DFT results

When an O atom (bonded to 1 In, 1 Ga and 1 Zn; 3.20 Å from the defect) at an O vacancy holding one H (charge +1; as H on metal; the missing O was bonded to 1 In, 1 Ga and 1 Zn; nearest metals Ga at 1.6 Å, In at 2.1 Å, Zn at 2.4 Å, Zn at 3.2 Å and Zn at 3.3 Å) in a-In–Ga–Zn–O with cation ratio In:Ga:Zn = 1:1:2 is calculated with LAK on r2SCAN geometries (remark: such values missed their lab check; a learned potential made the glass), the ¹⁷O C_Q is 4.94 MHz.
We ran HSE06 on r2SCAN geometries on an O atom (of a hydroxyl; neighbours In at 2.13 Å (which has 4 O), In at 2.39 Å (6 O), In at 2.57 Å (6 O); H at 0.968 Å; 0.97 Å from the defect) at interstitial H (charge +1; as a hydroxyl; nearest metals In at 2.6 Å, In at 2.8 Å, In at 2.8 Å, In at 3.0 Å and Ga at 3.1 Å) in a-In–Ga–Zn–O with cation ratio In:Ga:Zn = 2:1:1 (remark: such values missed their lab check; a learned potential made the glass) and found that its ¹⁷O C_Q is -6.53 MHz and its EFG tensor asymmetry is 0.84.